- Sc-Pd-Ag compound ScPd9Ag2 (P4/mmm, no. 123): DFT-r2SCAN Re(ε) at 633 nm -8.3, imaginary part of the dielectric constant at a wavelength of 633 nm 18